Simulation summary

acac ligand detachment from Ru(acac)3* to give Ru(acac)2* + acac* on Ru(10-15) with Al preadsorbed at 5.9 × 10¹⁴ atoms/cm², 1.69 nm² cell, acac: acetylacetonate; rev-vdW-DF2 (remark: this method missed its lab check on clean surfaces' barriers; a lower path, on which other bonds change too, may exist; the clean surface was searched harder than the layer; it binds differently on the clean surface); energy of the transition state less that on the clean surface, both relative to the gas: 3.64 eV
dissociation of adsorbed Ir(CH2CHCH2)(CO)3 into adsorbed Ir(CH2CHCH)(CO)3 and H on CH2CHCH2-precovered Ir(111) (3.1 CH2CHCH2 per nm²), cell cross-section 1.61 nm^2; RPBE//rev-vdW-DF2 (remark: the barrier may be far too high, as the path may not begin at the reactant's lowest pose; it binds differently on the clean surface); energy of the transition state less that on the clean surface, both relative to the gas: 2.26 eV
reaction Rh(CH2CHCHCH2)(Cp)* → Rh(cyclo[CCHCHCHCH])(CH2CHCHCH2)* + H* on Rh(211) precovered with 7.3 CO per nm², cell cross-section 1.78 nm^2; RPBE//rev-vdW-DF2 (remark: it binds differently on the clean surface); energy of the transition state less that on the clean surface, both relative to the gas: 2.24 eV
dissociation of adsorbed CH3CH(CH3)OH into adsorbed CH3CH(CH3)O and H on CH2CHCH2-precovered Mo(110) (2.7 CH2CHCH2 per nm²), cell cross-section 1.12 nm^2; RPBE//rev-vdW-DF2 (remark: the barrier may be too high, as the path starts above the reactants' lowest state); energy of the transition state less that on the clean surface, both relative to the gas: 0.69 eV